Simulation summary

Q: What does r2SCAN+U give for Ni2K2TeO6 (C2/m, monoclinic)?
A: The heat of formation is -1.53 eV per atom.

Task: estimate the r2SCAN result for Ni8YLi3 (R3m, rhombohedral).
Answer: heat of formation -0.12 eV per atom

Task: estimate the r2SCAN+rVV10 result for Hf2Te3 (R-3, rhombohedral).
Answer: heat of formation -0.91 eV per atom

Q: What does r2SCAN+rVV10 give for Ni2AsTe2 (P63/mmc)?
A: The heat of formation is -0.26 eV per atom.

Task: estimate the r2SCAN result for Cu2InAlSe2S2 (C2).
Answer: heat of formation -0.72 eV per atom

Task: estimate the r2SCAN result for Tm3Sb (P42/n).
Answer: heat of formation -0.68 eV per atom

Task: estimate the r2SCANh result for CdAg4Ge2S7 (Cc, monoclinic).
Answer: heat of formation -0.41 eV per atom

Task: estimate the r2SCAN+rVV10 result for BiRhCa (Pnma, orthorhombic).
Answer: heat of formation -0.65 eV per atom